amorphous InGaZnO4 with a low mass density of 5.53 g cm⁻³, O atom (neighbours Ga at 1.85 Å (which has 3 O), Zn at 1.94 Å (4 O), In at 2.12 Å (6 O); 2.89 Å from the defect) at an O vacancy (charge 0; the missing O was bonded to 1 In, 1 Ga and 1 Zn; nearest metals Ga at 1.6 Å, In at 1.8 Å, Zn at 1.9 Å, Zn at 3.1 Å and Zn at 3.1 Å), 1 eV broadening, energy scale calibrated to ZnO's measured peak
functional: r2SCAN with half a core hole
remark: such values missed their lab check; a learned potential made the glass; includes a lasting rearrangement of the glass
leading-edge position of the O K-edge XAS at σ_abs = 0.25 Mb: 531.40 eV
centroid energy of the O K-edge absorption spectrum between 528 and 548 eV: 538.81 eV
1st peak energy in O K-XANES (of 4 peaks): 533.5 eV
position of the 2nd of 4 oxygen K-edge absorption peaks: 537.1 eV
hν at O K-edge XAS peak 3 of 4: 540.1 eV
O K-edge XAS peak position (4th of 4 peaks): 544.1 eV